{"formula": "tetragonal STO", "sg": "No. 140", "case": "Au_Ti, net spin 0 μB at charge +1 and 1 μB at charge 0", "xc": "HSE", "remark": "one charge is never the lowest (negative U); depends on the cell's size; may include a distortion of the host itself", "E(+/0) - E_VBM [eV]": 1.94, "donor ionization energy (+/0) [eV]": 1.41}
{"formula": "pyridine* on clean Cu(110)", "case": "coverage 0.93 per nm², intact", "xc": "rev-vdW-DF2", "remark": "the same calculation in r2SCAN+rVV10 missed its lab check", "ΔE_ads (negative means binding) [eV]": -1.00}